DFT results

Mg_Sn[0] in tetragonal MgPt6Sn (space group P4/mmm) (32-atom supercell) was studied in DFT-HSE06, where its average DOS within approximately ±0.4 eV of the Fermi level equals 0.537 states/eV per atom.
Within DFT-HSE06, tetragonal Cu2CdSiS4(100) (space group I-42m) (slab thickness = 5.4 Å) is found to have a VBM depth below vacuum of 6.40 eV.